Calculations on Hf6Ta4Ga5Ge (hafnium tantalum gallium germanide) (C2/m) (near pair) with N12 yield an electronic DOS in a window of about ±0.4 eV centered on the Fermi energy of 0.479 states/eV per atom.